CuAl2 in I4/mcm, dissolved Ag, rich limits set by the pure elements or spontaneous vacancies, ignoring other compounds | RPBE on r2SCAN geometries (remark: the same calculation in r2SCAN missed its lab check) | equilibrium activation energy Q for diffusion via Al vacancies in the Cu-rich limit, measured from its lowest-energy site 1.44 eV | equilibrium activation energy for diffusion by the Al vacancy mechanism, relative to its most stable site (Al-rich limit) 1.90 eV